r2SCAN gives an O atom (bonded to 2 In, 1 Ga and 1 Zn; 3.75 Å from the defect) at an O vacancy holding one H (charge +1; as H on metal; the missing O was bonded to 1 In, 1 Ga and 1 Zn; nearest metals In at 1.9 Å, Ga at 2.3 Å, Zn at 2.4 Å, In at 2.8 Å and In at 3.4 Å) in amorphous InGaZnO4 (remark: such values missed their lab check; a learned potential made the glass) a ¹⁷O QCC (C_Q) of -1.85 MHz and a η_Q of 0.37.
r2SCAN+rVV10 gives the band of the rock of SiH3 bonded to O (2 modes per cell) at the reacting site after the step Hf-O-H* + SiH3(NiPr2) → Hf-O-SiH3* + HNiPr2 (earlier: HfCl4 binds at O-H and loses Cl as HCl, then H2O replaces the grafted group's Cl with OH, releasing HCl (three times)) on low-cristobalite SiO2(101) (single-silanol coverage: 4.9 nm⁻²) (A_cell = 1.6 nm²) (remark: such values missed their lab check in r2SCAN+rVV10; the product may have lower forms) an intensity-weighted band centre (harmonic) of 738 cm⁻¹ and a harmonic vibrational frequency upon H-to-D isotopic substitution of 562 cm⁻¹.
PBEsol predicts that a germanium adatom on molybdenum (110) (remark: not checked against measurements) has an adatom adsorption energy E_ads (gas-phase atom as zero, negative if bound) of -5.360 eV.
RPBE//rev-vdW-DF2 predicts that the reaction Al(iPr-amd)Cl* → Al(iPr-amd)* + Cl* on Al/Ni-terminated NiAl(110) (iPr-amd: N,N'-diisopropylacetamidinate) (remark: the top lies below the separated reactants or products) has a transition-state energy relative to the adsorbed reactant of 0.33 eV.
B3LYP-D4/C-PCM with no outer waters predicts that aqueous [HfCl3(H2O)5]⁺ (dodecahedral, singlet) has a harmonic wavenumber of the highest-frequency mode of 3817 cm⁻¹.
r2SCAN ΔSCF predicts that Te on Si's site in diamond cubic Si (Fd-3m) (charge 0, atom: Si with 3 Si at 2.34 Å and 1 Te at 2.64 Å, 2.6 Å from the defect) (remark: such values missed their lab check; one k-point can split like atoms by about 0.3 eV; the frozen core may make Si's shifts 10 to 20% too large) has an initial-state contribution to the Si 2p core-level shift relative to the perfect crystal of 0.67 eV.
rev-vdW-DF2 predicts that the dissociation of Mo(NH2)Br3* into MoBr3* and NH2* on Mo/N-terminated β-Mo2N(001) (remark: this method missed its lab check; a reactant or product has no intact minimum; further bonds break past the saddle) has a transition-state energy relative to the adsorbed reactant of 1.06 eV.
HSE06 predicts that missing O atom with 2 H atoms added, near the boundary of monoclinic HfO2(001) on amorphous SiO2 (at a depth of 1.5 Å in monoclinic HfO2 from interface 1) (remark: one site in one model; the passivant doesn't stay bonded at the defect; includes a wider rearrangement of the stack; its depth differs with its charge; this method missed its lab check) has a trap level E_t(+4/+2) above E_V of monoclinic HfO2 of 2.26 eV.
optB88-vdW//PBE0-D3(BJ) gives the gas-phase reaction Si(CH3)3(N(C(CH3)(NCH3))(CH3)) → HMe-amd + Si(CH2)(CH3)2 (HMe-amd: N,N'-dimethylacetamidine) (remark: the same calculation in ωB97M-V missed its lab check on main-group barriers) an enthalpy of activation at 298 K for a single step of 252.5 kJ mol⁻¹.
transition-state theory on r2SCAN+rVV10 gives the etch step (*Ge)(*GeH)GeF2 + HF(g) + H2O(g) → (*Ge)GeF3 + *GeH2 + H2O(g) (HF breaking the Ge-Ge chain bond, with H2O as the proton's relay; once the site has reacted with 1 HF) on Ge(110), with one H on each top Ge atom (1.36 nm² cell) (remark: this method missed its lab check on barriers) a log base 10 of the per-second reaction rate constant of the adsorbed species at 25 °C of -13.4, a log base 10 of the per-second reaction rate constant of the adsorbed species at 250 °C of -2.9 and a log base 10 of the per-second reaction rate constant of the adsorbed species at 600 °C of 2.7.
r2SCAN-D4//ωB97X-D3(BJ) gives gaseous ZnEt(SH) (name: ethyl(sulfanyl)zinc) (remark: not checked against measurements) an ionization energy without geometry relaxation of 9.07 eV, an adiabatic ionization potential of 8.82 eV, an adiabatic electron affinity E_ea of 0.17 eV and a first VDE of the corresponding monoanion of 1.05 eV.
r2SCAN+rVV10 predicts that a short-circuited TiN(111)/Al0.67Sc0.33N(0001)/TiN(111) capacitor with a wurtzite film and Ti-terminated electrodes (8 cation planes thick, ordered alloy with zigzag chains of the rarer cation, at -2% biaxial strain, rock-salt TiN strained to fit the film, abrupt single-domain model, at the interface that the polarization points away from) (remark: not checked against measurements; the electrode is strained by up to 7.5%) has a density of atomic contacts across the interface between film-side Sc and electrode-side Ti of 15.1 per nm², a shortest distance from a film scandium atom to an electrode titanium atom of 2.72 Å and an interatomic distance averaged over Sc(film)···Ti(electrode) contacts of 3.19 Å.